Computed values

Ni2ZrSi2 in I4/mmm, No. 139, yttrium atom occupying a zirconium lattice site (Y_Zr), sublattice concentration 1/5; HISS; DOS near E_F (about ±0.4 eV): 0.333 states/eV per atom
FePdOTe in P4/nmm, No. 129, (101) face, d_slab = 10.5 Å; HSE (remark: doubtful: the cells may differ in a second way, such as a distortion that only some of them made, so their differences needn't come from the stated change); magnetization M: 1.04 Bohr magnetons per atom
Ag5Cu in P4/mmm, neutral Ag interstitial, 24-atom cell, Cu-rich; r²SCAN; defect formation enthalpy ΔH_f: 1.94 eV
MoKCs2F6 in Fm-3m, No. 225, neutral cesium vacancy (V_Cs), 30-atom supercell; r²SCAN; average outward displacement of the defect's nearest neighbors: 0.107 Å; maximum atomic displacement in the host lattice: 0.160 Å
AuMn2Zr3 in P4/mmm, No. 123, neutral antisite manganese on the zirconium sublattice (Mn_Zr) (13-fold site), 24-atom supercell; AM05; DOS near E_F (about ±0.4 eV): 1.153 states/eV per atom; DOS spin polarization near E_F: -24.26 %; net μ_spin per cell: 16.13 μ_B; highest spin magnetic moment among all atomic sites: 3.611 μ_B
AgTeSe4 in P2/c, No. 13; GGA-PBEsol (remark: without LO-TO splitting); ω_max(Γ): 254 cm-1
WNbCl8 in C2, No. 5; LDA (remark: doubtful: it includes the strain energy of another functional's geometry); formation energy: -1.32 eV/atom
Sn2ScLa3Sr2O12 in R3, No. 146; GGA-PBEsol; alloy formation enthalpy from the R3 parent compounds SrLa2SnO6 and SrSc2SnO6: -23.95 meV atom⁻¹
Co4LaB4 in P42/n, No. 86, (001) face, d_slab = 7.5 Å; r²SCAN; surface formation energy: 2.43 J/m^2
InNb2Ti2 in C2/m, No. 12; HSE12s; DOS near E_F (about ±0.2 eV): 0.861 states/eV per atom
Pd8NbTi2 in C2/m, No. 12, (001) face, d_slab = 12.0 Å; GGA-PBEsol; DOS near E_F (about ±0.2 eV): 0.605 states/eV per atom
In3Al2N5 in R-3m, neutral In vacancy (site 1 of 2), 40-atom cell, from the pure elements; LDA (remark: doubtful: it includes the strain energy of another functional's geometry); defect formation enthalpy ΔH_f: 4.26 eV
Sn2Al2Ba3, (100) thin film, ca. 11 Å thick, outermost aluminum exchanged for indium; GGA-PBEsol; average distance from each atom to its closest neighbor: 3.086 Å; thickness between the outermost atoms: 9.828 Å; nearest-neighbour distance from a substitution site to the rest of the slab: 2.962 Å
TlI-type TlBr, isolated sheet, 2 monolayers; rev-vdW-DF2; cleavage energy E_cl: 0.31 J/m^2
Pb2SrTe3 in P-3m1, No. 164, (11-20) face, d_slab = 6.9 Å; r2SCAN+rVV10; electron affinity (EA): 3.75 eV
Cu3AsTe4 in I-42m, No. 121, bismuth atom occupying an arsenic lattice site (Bi_As), sublattice concentration 1/4; HSE; substitution energy E_sub: 0.05 eV